SnSb3Te6, sheet / DFT-HSE06 (remark: doubtful) / DOS within ~0.4 eV of E_F: 0.289 states/eV per atom
Np2Pd2In [#127], point defect Ga_In, 1/6 substitution / DFT-HSE06 (remark: not the ground state; doubtful: the cells may be in different spin or electronic states, so their differences needn't come from the stated change) / DOS within ~0.4 eV of E_F: 0.493 states/eV per atom / spin polarization P close to the Fermi level: 8.94 % / cell spin magnetic moment: 49 Bohr magnetons
MoPt2Si3 [#26], vanadium-for-molybdenum substitution, 1/4 substitution / DFT-PBEsol / DOS within ~0.4 eV of E_F: 0.209 states/eV per atom
Pb2AsI [#160], point defect P_As, 1/7 substitution / DFT-PBEsol / DOS within ~0.4 eV of E_F: 0.114 states/eV per atom
L10 NbIr, point defect Mn_Nb, 1/16 substitution / HSE03 / DOS within ~0.4 eV of E_F: 0.572 states/eV per atom
In4NP2As [Pmm2], C substituting for N, 1 in 4 / DFT-PBEsol / DOS within ~0.4 eV of E_F: 0.172 states/eV per atom
Sr4Zn [I4/mmm], neutral O interstitial, 25-atom cell / r2SCAN+rVV10 / DOS within ~0.4 eV of E_F: 0.979 states/eV per atom
Ta3Nb3W4Mo2 [#139] / BLYP / DOS within ~0.4 eV of E_F: 0.721 states/eV per atom
Y8GaSe4S3 [#166] / DFT-HSE06 / DOS within ~0.4 eV of E_F: 0.293 states/eV per atom
TiAg3Zn12 [#123], point defect Au_Ag (site 1 of 2), 1/6 substitution / SG4 / DOS within ~0.4 eV of E_F: 0.306 states/eV per atom
Ni2ZnAl2 [#164] / SCAN+rVV10 / DOS within ~0.4 eV of E_F: 0.414 states/eV per atom
TaW2Mo [#71], neutral point defect W_Ta, 36-atom supercell / DFT-PBEsol / DOS within ~0.4 eV of E_F: 0.431 states/eV per atom
BaMnP [#129] / BEEF-vdW / DOS within ~0.4 eV of E_F: 0.732 states/eV per atom / spin polarization P close to the Fermi level: -24.05 % / max. atomic spin moment m_s: 1.579 Bohr magnetons
Hf4Co7Ge6 [#229], point defect Sc_Hf, 1/8 substitution / DFT-HSE06 / DOS within ~0.4 eV of E_F: 0.382 states/eV per atom
In7N2P2Sb3 [#160], neutral point defect V_In (site 5 of 7), 42-atom supercell / DFT-r2SCAN / DOS within ~0.4 eV of E_F: 0.245 states/eV per atom
La5PbSiO12 [#5] / DFT-PBEsol / DOS within ~0.4 eV of E_F: 0.613 states/eV per atom / Hill-averaged shear modulus G_H: 50.41 GPa / VRH-averaged elastic modulus E: 134.1 GPa / maximum zone-centre vibrational frequency of the computational cell: 602.3 cm^-1 / polycrystalline Poisson's ratio ν (Hill average): 0.330 / polycrystalline longitudinal sound velocity: 5.537 km/s
RuPt6Pd [#123], point defect Co_Pd, 1/4 substitution / DFT-r2SCAN (remark: doubtful: the cells may be in different spin or electronic states, so their differences needn't come from the stated change) / DOS within ~0.4 eV of E_F: 1.266 states/eV per atom
NbCo4Pt [F-43m] / r2SCAN+rVV10 / DOS within ~0.4 eV of E_F: 1.003 states/eV per atom / spin polarization P close to the Fermi level: -61.45 % / max. atomic spin moment m_s: 1.893 Bohr magnetons
Au2Ag [#141], neutral point defect V_Ag, 24-atom supercell / HSE03 / DOS within ~0.4 eV of E_F: 0.272 states/eV per atom
Sr2ZnGa4Al3 [#115], neutral point defect V_Al (5-fold site), 30-atom supercell / DFT-HSE06 / DOS within ~0.4 eV of E_F: 0.276 states/eV per atom
Ru2CoAl3 [P4/mmm], neutral Al vacancy (8-fold site), 24-atom cell / HISS / DOS within ~0.4 eV of E_F: 0.443 states/eV per atom
Ca2Pd3AgSb4 [P-4m2], neutral Sb vacancy (site 1 of 3), 30-atom cell / DFT-HSE06 / DOS within ~0.4 eV of E_F: 0.355 states/eV per atom
Ti2AlC MAX phase / HSEsol / DOS within ~0.4 eV of E_F: 0.264 states/eV per atom
MgTiRh4Zn2 [#123], point defect Ga_Zn (site 1 of 2), 1/8 substitution / DFT-PBEsol / DOS within ~0.4 eV of E_F: 0.380 states/eV per atom